Q: What does r2SCAN give for AsCoTa4 [I422]?
A: The ΔEf is -0.38 eV/atom.

Task: estimate the r2SCAN result for Ba6Sr [R-3m].
Answer: shear modulus μ 6.5 GPa, Young's modulus E 15.7 GPa, Poisson ratio 0.21, ρ 3.35 g/cc, hydrostatic bulk modulus 8.9 GPa and universal anisotropy factor AU 1.6